First-principles data

| Compound | Case | Method | Remark | Core-level In 3d binding-energy shift (relative to its element's mean in the defect-free film) [eV] |
|---|---|---|---|---|
| low-density amorphous structure of InGaZnO4 at 5.24 grams per cubic centimetre | In atom (neighbours O at 2.06, 2.10, 2.18, 2.50 and 2.52 Å; H at 1.79 Å; nearest metal Zn at 3.16 Å; 1.79 Å from the defect) at interstitial H (charge -1; as H on metal; nearest metals In at 1.8 Å, In at 1.9 Å, Zn at 2.6 Å, Ga at 2.8 Å and In at 3.4 Å) | LAK ΔSCF on r2SCAN geometries | not checked against measurements; a learned potential made the glass; usually not the lowest form at this charge; includes a lasting rearrangement of the glass; without the cell's charged background, about 0.2 eV higher per unit of positive charge | 0.06 |